formula	case	functional	remark	harmonic vibrational frequency [cm^-1]
α-cristobalite SiO₂(101) with a single-silanol density of 4.9 nm⁻²	band of the wag of NH2 bonded to N (mixed with the antisymmetric Mo-Cl stretch of Cl bonded to Mo; skeletal bend at Mo bonded to three Cl, N and O; one mode per cell) at the reacting site after the step O-MoCl4* + N2H4 → O-MoCl3(NHNH2)* + HCl (earlier: MoCl5 binds at O-H and loses Cl as HCl), computational cell 1.6 nm² in area	PBEsol	such values missed their lab check in r2SCAN+rVV10; the product may have lower forms	479